{"compound": "Ni4In3Sn2Sb", "space_group": "P3m1", "method": "PBEsol+DMFT", "largest long-lived d-shell local moment in the paramagnetic state [Bohr magnetons]": 0.043, "highest instantaneous on-site magnetic moment of the d electrons [Bohr magnetons]": 0.964, "ratio of the quasiparticle effective mass to the band mass": 1.173}
{"compound": "FeIr₂Zn", "space_group": "#123", "system": "+3% biaxial strain in the (001) plane", "method": "PBEsol+DMFT", "largest long-lived d-shell local moment in the paramagnetic state [Bohr magnetons]": 1.819, "highest instantaneous on-site magnetic moment of the d electrons [Bohr magnetons]": 2.380, "ratio of the quasiparticle effective mass to the band mass": 3.173}
{"compound": "Ba₂CoCuN₂", "space_group": "#47", "method": "PBEsol+DMFT", "largest long-lived d-shell local moment in the paramagnetic state [Bohr magnetons]": 1.678, "highest instantaneous on-site magnetic moment of the d electrons [Bohr magnetons]": 1.970}
{"compound": "Fe3Ir", "space_group": "P4/mmm", "method": "PBEsol+DMFT", "largest long-lived d-shell local moment in the paramagnetic state [Bohr magnetons]": 2.287, "highest instantaneous on-site magnetic moment of the d electrons [Bohr magnetons]": 2.607}
{"compound": "CoWAs2", "space_group": "P63/mmc", "system": "on the lattice of CoWP2", "method": "PBEsol+DMFT", "largest long-lived d-shell local moment in the paramagnetic state [Bohr magnetons]": 0.052, "highest instantaneous on-site magnetic moment of the d electrons [Bohr magnetons]": 1.283, "ratio of the quasiparticle effective mass to the band mass": 1.129}
{"compound": "CuSiO3", "space_group": "Pmma", "system": "-2.4% biaxial strain in the (001) plane", "method": "PBEsol+DMFT", "remark": "not the ground state", "largest long-lived d-shell local moment in the paramagnetic state [Bohr magnetons]": 0.853, "highest instantaneous on-site magnetic moment of the d electrons [Bohr magnetons]": 0.934}
{"compound": "kagome iron germanide", "system": "+3% uniaxial strain along [0001], other dimensions held", "method": "PBEsol+DMFT", "largest long-lived d-shell local moment in the paramagnetic state [Bohr magnetons]": 1.299, "highest instantaneous on-site magnetic moment of the d electrons [Bohr magnetons]": 2.071, "ratio of the quasiparticle effective mass to the band mass": 3.194}
{"compound": "RuGaCl₆", "space_group": "#148", "method": "PBEsol+DMFT", "largest long-lived d-shell local moment in the paramagnetic state [Bohr magnetons]": 0.898, "highest instantaneous on-site magnetic moment of the d electrons [Bohr magnetons]": 1.464}
{"compound": "SrPdPb₃", "space_group": "#107", "method": "PBEsol+DMFT", "largest long-lived d-shell local moment in the paramagnetic state [Bohr magnetons]": 0.000, "highest instantaneous on-site magnetic moment of the d electrons [Bohr magnetons]": 0.643, "ratio of the quasiparticle effective mass to the band mass": 1.003}
{"compound": "CoFe", "space_group": "#62", "system": "on the lattice of CoRh", "method": "PBEsol+DMFT", "largest long-lived d-shell local moment in the paramagnetic state [Bohr magnetons]": 2.344, "highest instantaneous on-site magnetic moment of the d electrons [Bohr magnetons]": 2.664}
{"compound": "TaTiSi", "space_group": "#189", "method": "PBEsol+DMFT", "largest long-lived d-shell local moment in the paramagnetic state [Bohr magnetons]": 0.160, "highest instantaneous on-site magnetic moment of the d electrons [Bohr magnetons]": 1.617, "ratio of the quasiparticle effective mass to the band mass": 1.112}
{"compound": "Mn4CoIr3", "space_group": "I4/mmm", "method": "PBEsol+DMFT", "largest long-lived d-shell local moment in the paramagnetic state [Bohr magnetons]": 3.411, "highest instantaneous on-site magnetic moment of the d electrons [Bohr magnetons]": 3.611}
{"compound": "Li₄MnPd₅", "space_group": "#123", "method": "PBEsol+DMFT", "remark": "not the ground state", "largest long-lived d-shell local moment in the paramagnetic state [Bohr magnetons]": 4.008, "highest instantaneous on-site magnetic moment of the d electrons [Bohr magnetons]": 4.086}
{"compound": "FeNi₂B", "space_group": "#62", "method": "PBEsol+DMFT", "largest long-lived d-shell local moment in the paramagnetic state [Bohr magnetons]": 1.803, "highest instantaneous on-site magnetic moment of the d electrons [Bohr magnetons]": 2.327}
{"compound": "TiTlBr₆", "space_group": "#148", "system": "on the lattice of TiInBr6", "method": "PBEsol+DMFT", "largest long-lived d-shell local moment in the paramagnetic state [Bohr magnetons]": 0.000, "highest instantaneous on-site magnetic moment of the d electrons [Bohr magnetons]": 1.360, "ratio of the quasiparticle effective mass to the band mass": 1.019}
{"compound": "NiCoAl₂", "space_group": "#123", "method": "PBEsol+DMFT", "largest long-lived d-shell local moment in the paramagnetic state [Bohr magnetons]": 0.302, "highest instantaneous on-site magnetic moment of the d electrons [Bohr magnetons]": 1.341, "ratio of the quasiparticle effective mass to the band mass": 1.464}
{"compound": "NiAl₂S₄", "space_group": "#12", "method": "PBEsol+DMFT", "remark": "not the ground state", "largest long-lived d-shell local moment in the paramagnetic state [Bohr magnetons]": 0.903, "highest instantaneous on-site magnetic moment of the d electrons [Bohr magnetons]": 1.255}
{"compound": "TiW2Al5", "space_group": "P4/mmm", "method": "PBEsol+DMFT", "largest long-lived d-shell local moment in the paramagnetic state [Bohr magnetons]": 0.156, "highest instantaneous on-site magnetic moment of the d electrons [Bohr magnetons]": 1.579, "ratio of the quasiparticle effective mass to the band mass": 1.058}
{"compound": "Sc₃IrRhPb", "space_group": "#139", "system": "I4/mmm order with 100% unlike pairs", "method": "PBEsol+DMFT", "largest long-lived d-shell local moment in the paramagnetic state [Bohr magnetons]": 0.068, "highest instantaneous on-site magnetic moment of the d electrons [Bohr magnetons]": 1.194, "ratio of the quasiparticle effective mass to the band mass": 1.031}
{"compound": "HfZrCoSi₂", "space_group": "#119", "method": "PBEsol+DMFT", "largest long-lived d-shell local moment in the paramagnetic state [Bohr magnetons]": 0.526, "highest instantaneous on-site magnetic moment of the d electrons [Bohr magnetons]": 1.507, "ratio of the quasiparticle effective mass to the band mass": 1.402}
{"compound": "Ca2Ni2Al", "space_group": "Immm", "method": "PBEsol+DMFT", "largest long-lived d-shell local moment in the paramagnetic state [Bohr magnetons]": 0.033, "highest instantaneous on-site magnetic moment of the d electrons [Bohr magnetons]": 0.911, "ratio of the quasiparticle effective mass to the band mass": 1.134}
{"compound": "YRu₃AlSn", "space_group": "#187", "method": "PBEsol+DMFT", "largest long-lived d-shell local moment in the paramagnetic state [Bohr magnetons]": 0.282, "highest instantaneous on-site magnetic moment of the d electrons [Bohr magnetons]": 1.516, "ratio of the quasiparticle effective mass to the band mass": 1.341}
{"compound": "Mo3Se4", "space_group": "R-3m", "method": "PBEsol+DMFT", "remark": "not the ground state", "largest long-lived d-shell local moment in the paramagnetic state [Bohr magnetons]": 2.106, "highest instantaneous on-site magnetic moment of the d electrons [Bohr magnetons]": 2.615}
{"compound": "TaCoIrNi", "space_group": "Pmmm", "method": "PBEsol+DMFT", "largest long-lived d-shell local moment in the paramagnetic state [Bohr magnetons]": 0.364, "highest instantaneous on-site magnetic moment of the d electrons [Bohr magnetons]": 1.458, "ratio of the quasiparticle effective mass to the band mass": 1.507}
{"compound": "MnAu8Cu2", "space_group": "C2/m", "method": "PBEsol+DMFT", "largest long-lived d-shell local moment in the paramagnetic state [Bohr magnetons]": 3.847, "highest instantaneous on-site magnetic moment of the d electrons [Bohr magnetons]": 3.934}
{"compound": "Mn3Si", "space_group": "Fm-3m", "system": "+1% uniaxial strain along [111], other dimensions held", "method": "PBEsol+DMFT", "largest long-lived d-shell local moment in the paramagnetic state [Bohr magnetons]": 2.267, "highest instantaneous on-site magnetic moment of the d electrons [Bohr magnetons]": 2.730}
{"compound": "RuCu₄Ag₄", "space_group": "#139", "method": "PBEsol+DMFT", "largest long-lived d-shell local moment in the paramagnetic state [Bohr magnetons]": 0.838, "highest instantaneous on-site magnetic moment of the d electrons [Bohr magnetons]": 1.641, "ratio of the quasiparticle effective mass to the band mass": 1.651}
{"compound": "CrCo5", "space_group": "Cmmm", "method": "PBEsol+DMFT", "largest long-lived d-shell local moment in the paramagnetic state [Bohr magnetons]": 0.429, "highest instantaneous on-site magnetic moment of the d electrons [Bohr magnetons]": 2.102, "ratio of the quasiparticle effective mass to the band mass": 1.701}
{"compound": "C38-type manganese aluminum germanide", "system": "-1% uniaxial strain along [100]", "method": "PBEsol+DMFT", "largest long-lived d-shell local moment in the paramagnetic state [Bohr magnetons]": 1.800, "highest instantaneous on-site magnetic moment of the d electrons [Bohr magnetons]": 2.489}
{"compound": "FeIr₂", "space_group": "#69", "method": "PBEsol+DMFT", "largest long-lived d-shell local moment in the paramagnetic state [Bohr magnetons]": 1.181, "highest instantaneous on-site magnetic moment of the d electrons [Bohr magnetons]": 2.131, "ratio of the quasiparticle effective mass to the band mass": 1.951}
{"compound": "MoVTe₄", "space_group": "#164", "system": "+1% biaxial strain in the (0001) plane", "method": "PBEsol+DMFT", "largest long-lived d-shell local moment in the paramagnetic state [Bohr magnetons]": 0.814, "highest instantaneous on-site magnetic moment of the d electrons [Bohr magnetons]": 2.022, "ratio of the quasiparticle effective mass to the band mass": 1.782}
{"compound": "ScTiZr₆", "space_group": "#187", "method": "PBEsol+DMFT", "largest long-lived d-shell local moment in the paramagnetic state [Bohr magnetons]": 0.172, "highest instantaneous on-site magnetic moment of the d electrons [Bohr magnetons]": 1.636, "ratio of the quasiparticle effective mass to the band mass": 1.046}